DFT results

β-phase Si3N4 (0001) surface with areal densities of 6.0 NH2/nm² and 6.0 NH/nm², band of the wag of NH2 bonded to two Si (one mode per cell) at the reacting site before the step N-MoF5* + NH3 → N-MoF4(NH2)* + HF (earlier: MoF6 binds at N-H and loses F as HF; one surface proton had also moved), slab model with a cell area of 1.5 nm² | rev-vdW-DF2 (remark: such values missed their lab check in r2SCAN+rVV10) | harmonic frequency: 1236 cm-1
amorphous TiO2 with 4.1 OH/nm², reaction O-H* + Ru(EtCp)2 → O-Ru(EtCp)* + EtCpH (Ru(EtCp)2 = bis(ethylcyclopentadienyl)ruthenium) at a full inhibitor layer of acetic acid (bound by AcOH + OH* → C2H3O2* + H2O; 4.1 per nm²), less one molecule per cell,, surface cell area 1.46 nm², p = 10 Pa | transition-state theory on optB88-vdW//r²SCAN+rVV10 (remark: not checked against measurements; an unconfirmed saddle; one patch of a glass that a learned potential made; the separated products may be too high; with estimated vibrations) | common logarithm of the net per-site reaction rate in s⁻¹ at 150 °C, competition from other reactions ignored: -12.1 | common logarithm of the net per-site reaction rate in s⁻¹ at 250 °C, competition from other reactions ignored: -9.6 | common logarithm of the net per-site reaction rate in s⁻¹ at 350 °C, competition from other reactions ignored: -8.3
[Ni(N2H4)(H2O)5]²⁺(aq), octahedral, triplet, ligand bound by 1 amine N; ligand, in any protonation state: hydrazine | ωB97M-V/SMD//B3LYP-D4 with no outer waters | Ni-N(amine) bond order (Wiberg): 0.23 | lowest Ni–OH2 Wiberg bond index: 0.16 | highest Wiberg bond index (WBI) between Ni and a coordinated water molecule: 0.17
zinc blende InP, P self-interstitial, charge 0, spin 1/2, about Cs symmetry, nucleus: P with 4 In at 2.55 to 2.58 Å, 3.4 Å from the atom with the most spin, mean of 2 alike | DFT-HSE06 | net unpaired spin inside the atomic Voronoi polyhedron: 0.021 electrons | atomic s spin population ρs (PAW sphere): 0.004 electrons | p contribution to the site's PAW-sphere spin magnetisation: 0.009 electrons